DFT (r2SCAN) gives AlInBaSi [P1, No. 1] a D_calc of 4.62 g/cm³, an E_compound − E_competing phases of 72 meV atom⁻¹, an atomisation energy per atom of 3.58 eV per atom and a density of states at the Fermi energy of 0.08 per eV per atom.

DFT (r2SCAN) predicts that CrRu7Si8 [R3] has a shear modulus μ of 118 GPa and an elastic modulus of 300 GPa.

r2SCAN+rVV10 gives AlCuBi₂S₅ [Immm, No. 71] a D_calc of 5.37 g/cm³, an E_compound − E_competing phases of 300 meV atom⁻¹, an atomisation energy per atom of 3.53 eV per atom and a density of states at the Fermi energy of 0.17 per eV per atom.

hybrid DFT (HSE06) predicts that NbVTe2 [P2/c] has a calculated direct gap Eg^dir of 1.22 eV and a calculated band gap with SOC of 1.11 eV.

DFT (r2SCAN) gives ZrSc₂BaO₆ [C2/m, No. 12] a D_calc of 4.15 g/cm³, an E_compound − E_competing phases of 127 meV atom⁻¹ and an atomisation energy per atom of 6.88 eV per atom.

DFT (r2SCAN) gives the (102) surface of LaMnCoSi2 [P4/nmm] a surface energy per unit area of 1.4 J/m^2.

r2SCAN+rVV10 gives RuGa₂OS₂ [P2₁/c, No. 14] a magnetic moment of 0.0 Bohr magnetons per atom.

DFT (r2SCAN) gives InWBa₃P₄ [P1̄, No. 2] a D_calc of 5.31 g/cm³, an E_compound − E_competing phases of 110 meV atom⁻¹, an atomisation energy per atom of 4.22 eV per atom and a density of states at the Fermi energy of 0.51 per eV per atom.

DFT (r2SCAN) predicts that α-AlAsO₄ has a D_calc of 3.34 g/cm³, an E_compound − E_competing phases of -91 meV atom⁻¹ and an atomisation energy per atom of 5.15 eV per atom. When it is measured, the density is 3.25 g/cm³.

DFT (r2SCAN) gives the (112) surface of MnFe6Si [Cmmm] a surface energy per unit area of 2.5 J/m^2.

DFT (r2SCAN) predicts that Fe₅V₁₂B₂ [Cmmm, No. 65] has an E_compound − E_competing phases of 30 meV atom⁻¹ and a density of states at the Fermi energy of 0.57 per eV per atom.

DFT (r2SCAN) gives the (101) surface of Al₂SiSe [I4̄2d, No. 122] (remark: may be polar) a surface energy per unit area of 0.9 J/m^2.

DFT (r2SCAN) predicts that the (001) surface of Pd₄Hf₃P₄ [Pm, No. 6] has a surface energy per unit area of 1.5 J/m^2.

DFT (r2SCAN) gives Co4Ni7Zn [P4/mmm] a shear modulus μ of 77 GPa and an elastic modulus of 206 GPa.

DFT (r2SCAN) gives MnAuGe [F-43m] a mean atomic volume of 19 Å^3/atom.

PBEsol+DMFT at 600 K with a fixed double counting, paramagnetic predicts that Al₇Fe₄Nb [P4/mmm, No. 123] (double counting: fixed, bands: pbesol, kelvin: 600) has an Eg (DMFT, paramagnetic) of 0.0 eV, a largest long-lived local moment along one axis in paramagnetic DMFT of 1.64 Bohr magnetons and a maximum root-mean-square z component of the instantaneous local moment in DMFT of 2.14 Bohr magnetons.